[r2SCAN meta-GGA] ordered Li₃Ge₀.₅Si₀.₅ in Imma, #74: total magnetic moment per atom = 0.00 μB/atom